{"formula": "LiMoS2", "sg": "P-1", "case": "electrons", "xc": "r2SCAN+SOC", "remark": "The undoped crystal's own electrons and holes change the coefficient by 10 μV/K or more up to 10¹⁸ per cm³ at 900 K, and the second set's often at heavier doping and lower temperature too. Those values hang on the gap, and on giving electrons and holes the same relaxation time. r2SCAN usually makes a gap too narrow. HSE06 gives these bands a gap of 1.59 eV", "Seebeck coefficient S at T = 600 K and doping concentration 1e+18 cm⁻³ [uV/K]": -724, "Seebeck coefficient S at T = 600 K and doping concentration 1e+19 cm⁻³ [uV/K]": -526, "Seebeck coefficient S at T = 600 K and doping concentration 1e+20 cm⁻³ [uV/K]": -329, "Seebeck coefficient S at T = 600 K and doping concentration 1e+21 cm⁻³ [uV/K]": -142}
{"formula": "Ti5As3", "sg": "Pnma, No. 62", "xc": "GGA-PBEsol", "T_c using a Morel–Anderson pseudopotential μ* of 0.10 [K]": 4.6, "T_c using a Morel–Anderson pseudopotential μ* of 0.16 [K]": 2.0}